Calculated properties

Crystal & System & Theory & Remark & Bader atomic charge of Hf [e] & Summed ligand Bader charge [e] & Distance the Hf atom is displaced outwards [Å] & Minimum bond length of the Hf atom to the surface [Å] & Number of remaining Hf–surface bonds \\
\hline
fluorinated m-HfO2(-111) with 18.3 F/nm² & top Hf atom (originally bonded to 6 F; already out on the surface, 6.3 Å from its lattice site) carrying 1 en (en = ethylenediamine), in a rebuilt form of the surface, 1.31 nm² cell & r2SCAN+rVV10 & includes a rearrangement of the surface; the surface has many rebuilt forms, and lower ones may exist; the surface is metastable, as it has a lower form & 2.81 & 0.28 & -0.12 & 2.13 & 3 \\